compound  symmetry  system  functional  DOS near E$_F$ (about ±0.2 eV) [states/eV per atom]
Y5CuGa4  P4/mmm  (110) surface, 7.4 Å film  DFT-r2SCAN  0.876